Simulation summary

When Li2Se2O7 (Pnma) is calculated with r2SCAN, the energy of formation is -1.2 eV per atom.
We ran r²SCAN+rVV10 on Fr2U2S5 (Cmce) and found that its energy of formation is -1.7 eV per atom.
We ran r2SCAN on Ni3Ge2 (Pmma) and found that its energy of formation is -0.3 eV per atom.
We ran r2SCAN on Ti2NbTe (P4/mmm) and found that its energy of formation is -0.4 eV per atom.
When TaSbF10 (P-1) is calculated with r²SCAN+rVV10, the energy of formation is -3.0 eV per atom.
When CrNiRh2 (Pmmm) is calculated with r2SCAN, the energy of formation is -0.1 eV per atom.
When LaRhH4 (Immm) is calculated with r2SCAN, the energy of formation is -0.6 eV per atom.
When MgCu2Au2 (C2/m) is calculated with r2SCAN, the energy of formation is -0.2 eV per atom.
We ran r2SCAN on VPdGa2 (P4/mmm) and found that its energy of formation is -0.4 eV per atom.
When Mg4ZrNb3N8 (R-3m) is calculated with r2SCAN, the energy of formation is -1.3 eV per atom.
We ran r2SCAN on Sc2HfRh3Ge3 (Amm2) and found that its energy of formation is -1.0 eV per atom.
We ran r2SCAN on Ti8IrAl2 (Immm) and found that its energy of formation is -0.4 eV per atom.
When Ba2AuGa7 (P4mm) is calculated with r2SCAN, the energy of formation is -0.5 eV per atom.
We ran r2SCAN on Ca3Pt3In (Cmcm) and found that its energy of formation is -1.0 eV per atom.
When WPd9Zn2 (P4/mmm) is calculated with r2SCAN, the energy of formation is -0.3 eV per atom.
We ran r²SCAN+rVV10 on C11H11N9O3 (P-1) and found that its energy of formation is -0.2 eV per atom.
When ScAl3Ge3 (R-3) is calculated with r2SCAN, the energy of formation is -0.3 eV per atom.
When La2ScPd4Sn3 (P-4m2) is calculated with r2SCAN, the energy of formation is -0.9 eV per atom.
We ran r²SCAN+rVV10 on AuPuBr4 (C2/c) and found that its energy of formation is -1.2 eV per atom.
When calcium dihydroxide (Ca(OH)2) (C2/c) is calculated with r2SCAN, the energy of formation is -2.0 eV per atom. Measurements on Ca(OH)2 (P-3m1) find a formation enthalpy of -986.09 kJ/mol (single crystal, 298.15 K, solution calorimetry).
When Sn4SiTe6 (Cc) is calculated with r²SCAN+rVV10, the energy of formation is -0.1 eV per atom.
We ran r2SCAN on Ti3Ir2Zn3 (P-62m) and found that its energy of formation is -0.6 eV per atom.
We ran r2SCAN on TiNbAu (P21/m) and found that its energy of formation is -0.3 eV per atom.
When La2NiCuC (P4/mmm) is calculated with r2SCAN, the energy of formation is -0.2 eV per atom.